Computed values

Crystal & Space group & Case & Theory & Result \\
\hline
LaGaSe2 & R-3m & - & HSE06 hybrid DFT & calculated Eg^dir 2.24 eV; density ρ 5.12 g/cm³; E_compound − E_competing phases 157 meV/atom \\
Mg2Sn2As3P & C2 & temperature: 900, bands: hse06, carriers: electrons, doping: 19 & r²SCAN's bands fitted to HSE06's (with spin-orbit coupling) & input bandgap (HSE06+SOC) 1.42 eV \\
CuMoO4-III & P-1 & - & derived from Berry phases for the Born charges (r²SCAN+U) & largest principal component of the Born dynamical charge on molybdenum 7.53 e \\
Sc4CS2 & Cmmm & (130) face & r2SCAN meta-GGA & γ_surf 1.3 J m⁻² \\